DFT results

formula  space group  method  shear modulus (Hill average) [GPa]  Young's modulus (Hill average) [GPa]
orthorhombic AlCo2Ni2Si7  Fmm2  PET-OMat-S (machine-learned potential)  53.16  141.8